DFT results

DFT-r2SCAN gives Sc4Hf3O12 (space group R3) a bulk modulus of 204 GPa. DFT-r2SCAN gives Sc5Ru4Ga (space group Cmmm) a bulk modulus of 138 GPa.